Simulation summary

Crystal & Symmetry & System & Functional & Remark & Result \\
\hline
the gas-phase ion-pair formation e⁻ + Rh(thd) → Rh⁺ + thd⁻ + e⁻ & - & thd: 2,2,6,6-tetramethyl-3,5-heptanedionato & B2GP-PLYP-D3(BJ)//ωB97X-D3(BJ) & not checked against measurements; a ground state's spin is unsure; an atom's spin-orbit lowering may be too small & 0 K thermochemical threshold energy 7.92 eV \\
half-Heusler MgNiBi & - & after r2SCAN structural relaxation & HSE06 + Boltzmann transport with a constant relaxation time & the same calculation in r2SCAN missed its lab check on Hall coefficients for a constant mean free path & low-field ordinary Hall constant at 295 K (positive if hole-like) 1.88 ×10⁻¹⁰ m³/C \\
monoclinic HfO2(001) between Ti3AlC(001) electrodes & - & interstitial O (4.1 Å into the electrode from the electrode's outer plane; nearest its centre are O at 0.0 Å, Al at 1.8 Å and Ti at 2.0 Å) in a stack & PBEsol on r²SCAN geometries & atoms' shifts narrowly missed their lab check; one small model of the interface; the stack's own moments are left out & defect-induced Ti 2p core-level binding energy shift (initial-state approximation, mean of 2 atoms at 3.5 Å from the defect centre) -0.04 eV; defect-induced Ti 2p core-level binding energy shift (initial-state approximation, mean of 2 atoms at 3.6 Å from the defect centre) -0.02 eV; defect-induced Ti 2p core-level binding energy shift (initial-state approximation, mean of 2 atoms at 3.7 Å from the defect centre) 0.01 eV \\
reaction Ni(CH2CHCH2)(Cp)* → Ni(Cp)* + CH2CHCH2* on Al/Ni-terminated NiAl(110) precovered with 12.8 Al per nm² & - & slab area 0.94 × 10⁻¹⁴ cm² per cell & rev-vdW-DF2 & this method missed its lab check on clean surfaces' barriers; DFT didn't follow the whole path & reaction barrier measured from the adsorbed reactant 0.52 eV; transition-state energy referenced to the vapor-phase reactant -0.26 eV \\
amorphous ZrO2 & - & reaction Zr-O + NH3 → Zr-NH2 + H-O of one molecule with one Zr-O bond, at one 2.05 Å bond picked as typical, with the attacked Zr bonded to 7 O, and the leaving O to 3 Zr at angles of 98° and 140° to the bond & transition-state theory on r²SCAN+rVV10 & not checked against measurements; a learned potential made the glass; other bonds change too; includes the molecule's move from another atom, where it may react more easily; the attacked bond doesn't fully break; no tunnelling or back reaction & log10 of the pre-exponential factor in s⁻¹ at 25 °C, including the zero-point contribution 15.7; log10 of the pre-exponential factor in s⁻¹ at 400 °C, including the zero-point contribution 14.3; log10 of the pre-exponential factor in s⁻¹ at 900 °C, including the zero-point contribution 13.9 \\
NiSi (nickel monosilicide) & Pnma & Li diffusion by exchange with a vacancy, replacing silicon, paired with a silicon vacancy, b the shortest and c the longest axis & r²SCAN & - & QTAIM charge of Li in the ground-state configuration 0.84 e; magnetic moment of Li in the lowest-energy state 0.0 Bohr magnetons; ΔV_rel (ground state) -6.6 Å^3; minimum Li-Ni distance in the ground state 2.39 angstrom; minimum Li-Si distance in the ground state 2.64 angstrom \\
OH-terminated α-cristobalite SiO₂(101), 4.9 single SiOH/nm² & - & reaction Al-O-H* + HfCl4 → Al-O-HfCl3* + HCl (next cycle's ligand exchange; following O-H* + AlMe3 → O-AlMe2* + CH4 and then O-AlMe2* + H2O → O-AlMe(OH)* + CH4 and then O-AlMe(OH)* + H2O → O-Al(OH)2* + CH4; the grafted Al is bonded to one O and one OH of the surface), slab model with a 1.63 nm² lateral cell & r²SCAN+rVV10 & - & ZPE contribution to the surface reaction barrier Ea, referenced to the adsorbed reactant -0.10 eV; ΔZPE of the transition state relative to the separated reactants -0.08 eV; change in the pre-reaction adsorption energy on including ZPE 0.02 eV; ZPE correction to the reaction energy, separated reactants → separated products -0.11 eV \\
gas-phase reaction MoCp(allyl)(CO)2 → MoCp(CO)2 + allyl & - & - & a collision-limit estimate on ωB97M-V//PBE0-D3(BJ) & not checked against measurements; a ground state's spin is unsure & log10 of the upper-bound first-order rate constant (s⁻¹) in the high-pressure limit at 200 °C -16.1; log10 of the upper-bound first-order rate constant (s⁻¹) in the high-pressure limit at 300 °C -9.7; log10 of the upper-bound first-order rate constant (s⁻¹) in the high-pressure limit at 400 °C -5.2 \\
GaAs (gallium arsenide) & - & As vacancy next to interstitial H, most stable geometry for each charge state & HSE06 & - & relaxation volume of the defect with charge 0 -9.1 Å^3; min. slope of formation energy vs. (001) biaxial tensile strain across orientational variants of the defect, charge 0 -7 meV/%; upper bound over defect orientations of the formation energy change per unit tensile biaxial strain in the (001) plane, defect charge 0 156 meV/%; minimum ∂E_form/∂ε over orientations, uniaxial tension along [110] with lateral relaxation, charge state 0 -23 meV/%; dE_f/dε for uniaxial stress ∥ [110] (ε > 0 in tension, q = 0, max. over orientations) 137 meV/% \\
bare β-Si3N4(0001) & - & Br atom (bonded to Si of the surface) of reacted HBr (split into Br (on Si) and H (on N)), coverage 0.67 per nm² & PBEsol ΔSCF on r²SCAN+rVV10 geometries & its lab check passed, but had no case like this; the surface is metastable, as it has a lower form; other products may be lower & Br 3d5/2 core-electron binding energy (CEBE) from the adsorbate-free substrate's vacuum level on a scale anchored to one measured line 75.05 eV \\
a free-standing (001) film of 8 cation layers cut from monoclinic (P21/c) HfO2 & - & with 2 H2O taken up on each face per 26 Å² cell & r²SCAN+rVV10 & not checked against measurements & separation of cation layers 1 and 2 (layer 1 outermost, mean of the two faces) 2.617 angstrom; separation of cation layers 2 and 3 (layer 1 outermost, mean of the two faces) 2.593 angstrom; separation of cation layers 3 and 4 (layer 1 outermost, mean of the two faces) 2.594 angstrom; separation of cation layers 4 and 5 (layer 1 outermost, mean of the two faces) 2.593 angstrom \\
oxygen vacancy, low-density amorphous InGaZnO₄, 4.75 g/cc & - & Δμ = 0 relative to ½O₂, EF = CBM, sample 2 with 168 atoms & HISS & a learned potential made the glass; not checked against measurements & formation energy at the most stable site in charge state +2 4.18 eV; formation energy at the most stable site in charge state 0 2.87 eV \\
bond-cleaving attack of water, assisted by F⁻, on the Si–N bond of the Si3N4 cluster model Si(NH₂)₃-NHSiH₃ in the aqueous phase & - & 3 additional explicit water molecules, 1 M etchant, associative mechanism & ωB97M-V/C-PCM//B3LYP-D4 & this method missed its lab check; the change with temperature is unreliable; ωB97M-V's Si-N barriers are far below those from measured etch rates & per-bond log10 TST rate (rate in s⁻¹) for 1 M etchant at T = 80 °C -3.0 \\
intermediate formed when TaF₅ undergoes gas-phase ligand exchange with AlCl₃ to yield TaClF₄ and AlCl₂F & - & singlet spin state, old bonds retained alongside the new & PBE0-D3(BJ)//ωB97X-D3(BJ) & not checked against measurements & ΔH_298 with respect to the isolated reactants -119.9 kJ mol⁻¹ \\
adsorbed N atom on the Si-terminated CoSi₂(111) surface precovered with 5.4 SiCl/nm² & - & slab area 1.12 × 10⁻¹⁴ cm² per cell & optB88-vdW//rev-vdW-DF2 & the same calculation in rev-vdW-DF2 missed its lab check on clean surfaces & formation energy w.r.t. NH₃(g) + H₂(g) 1.51 eV \\
B substituting for Si at the (103)[010] symmetric tilt grain boundary in C11b MoSi2 & - & one solute atom per 0.99 nm² & RPBE & not checked against measurements & E_seg at the most stable segregation site, relative to a substitutional site in bulk MoSi₂ (negative if bound) -0.37 eV \\
SiO2 on the polar faces of 4H-SiC & - & Si atom (bonded to 4 C at 1.88 to 1.89 Å; 6.4 Å into the 4H-SiC from the interface at the C face (000-1) of 4H-SiC) in a stack & PBEsol ΔSCF on HSE06 geometries & atoms' shifts narrowly missed their lab check; one small model of the interface; the frozen core made Si's shifts 12% too large in test molecules & Si 2p core-electron binding energy shift (ΔCEBE), with the 4H-SiC interior average set to zero 0.02 eV; initial-state contribution to the Si 2p core-level shift relative to the mean line inside the 4H-SiC 0.02 eV; Si 2p binding-energy shift due to final-state effects (reference: average line inside the 4H-SiC) 0.00 eV \\
the reaction cyclo[C(CH3)(SiH2)CHCHCHCH]* → cyclo[C(CH3)(SiH)CHCHCHCH]* + H* on Si-terminated PtSi(011) (axes b < a < c) & - & - & rev-vdW-DF2 & not checked against measurements & reaction energy for separately adsorbed reactants and products -0.19 eV \\
freestanding Hf₀.₅Zr₀.₅O₂ membrane with (110) faces and 6 cation layers, derived from the tetragonal P42/nmc polymorph & - & indices in the a, b, c = 3.6, 3.6, 5.2 Å setting, Hf/Zr alternating plane by plane, after adsorption of 1 NH₃ per side per 26 Å² cell & one-shot HSE06 on r²SCAN+rVV10 orbitals and geometries & not checked against measurements; it may have no barrier to the lower form; only metastable & specific surface energy (mean of both faces, relative to the crystal and free NH3 at 0 K) 1.18 J m⁻²; excess energy over the bulk monoclinic (P21/c) polymorph and free NH₃ molecules at 0 K 448.1 meV per cation; integral adsorption energy per NH₃, starting from the uncovered film (negative for exothermic uptake) -1.034 eV \\
P63mc ZnO containing 2.6×10²¹ cm⁻³ of La_Zn substitutional defects (6.25% of Zn sites) & - & periodic dopants in charge state q = 0, undoped lattice parameters from r2SCAN, w/o SOC & HSE06 on r²SCAN geometries & not checked against measurements; the Fermi level is uncertain & height of the Fermi level above the conduction band bottom 1.774 eV \\
a shorted capacitor of tetragonal (P4mm) BaTiO3 (001) between Pd(001) electrodes & - & 17 cation planes thick, ending in TiO2, fcc Pd strained to fit the film, abrupt single-domain model, at the interface that the polarization points away from & r²SCAN+rVV10 & not checked against measurements & number of contacts per unit area between film O and electrode Pd atoms 12.7 per nm²; shortest distance from a film oxygen atom to an electrode palladium atom 2.13 angstrom; mean contact distance d(O_film–Pd_electrode) 2.13 angstrom; number of contacts per unit area between film Ti and electrode Pd atoms 25.4 per nm²; shortest distance from a film titanium atom to an electrode palladium atom 2.96 angstrom; mean contact distance d(Ti_film–Pd_electrode) 2.96 angstrom \\
Lu₃Ni₇B₂ & P6₃/mmc & after r2SCAN structural relaxation & PBEsol + Boltzmann transport with a constant relaxation time & the same calculation in r2SCAN missed its lab check on Hall coefficients for a constant mean free path & ordinary low-field Hall coefficient RH for B ∥ a at 295 K (negative for electrons) -3.10 ×10⁻¹⁰ m³/C; low-field ordinary RH (295 K, H ∥ c) -2.64 ×10⁻¹⁰ m³/C; 295 K ordinary Hall coeff. (low field, avg. over directions, − for electrons, + for holes) -2.94 ×10⁻¹⁰ m³/C \\
gas-phase reaction Ti(NMe2)3(hfac) → Ti(NMe2)3 + hfac & - & hfac: hexafluoroacetylacetonato & r²SCAN-D4//PBE0-D3(BJ) & not checked against measurements & bond dissociation enthalpy (BDE) at 298 K 476.3 kJ mol⁻¹ \\
a-Al₂O₃ with a surface OH coverage of 7.2 per nm² & - & reaction InCp → In* + C5H5* (InCp = (cyclopentadienyl)indium), 1.11 nm² of surface per supercell & r²SCAN+rVV10 & not checked against measurements; one patch of a glass that a learned potential made; other bonds change too; the slab has a lower form & final-state energy with products adsorbed, relative to reactants at infinite separation -0.11 eV \\